Simulation summary

Crystal & Symmetry & System & Theory & Remark & Surface energy [J/m2] \\
\hline
Rh$_{5}$Ge$_{2}$Si(100) surface & Pbam & t$_{film}$ = 13.4 Å & rev-vdW-DF2 & doubtful: it includes the strain energy of another functional's geometry & 1.81 \\
YPd$_{2}$Sn$_{2}$(100) surface & P4/nmm & t$_{film}$ = 8.8 Å & SG4 & - & 1.05 \\
Ta$_{3}$Nb$_{8}$(001) surface & C2/m & t$_{film}$ = 18.6 Å & HSE & doubtful: it includes the strain energy of another functional's geometry & 2.68 \\
Ba$_{2}$Cu$_{2}$O$_{3}$(100) surface & C2/m & t$_{film}$ = 6.5 Å & MACE-MPA-0 (machine-learned potential) & - & 0.54 \\
Fr$_{2}$Pd$_{3}$Te$_{4}$(110) surface & Fmmm & t$_{film}$ = 11.9 Å & r2SCAN+SOC & doubtful: it includes the strain energy of another functional's geometry & 0.54 \\
W$_{4}$Mo$_{3}$(11-20) surface & R3m & t$_{film}$ = 6.7 Å & PET-OMat-S (machine-learned potential) & - & 3.07 \\
Au$_{3}$Sn$_{2}$(100) surface & Fdd2 & t$_{film}$ = 8.6 Å & OFR2 & doubtful: it includes the strain energy of another functional's geometry & 0.56 \\
Hf$_{2}$Ni$_{2}$Zn$_{3}$(100) surface & C2/m & t$_{film}$ = 8.2 Å & PET-OMat-S (machine-learned potential) & - & 1.81 \\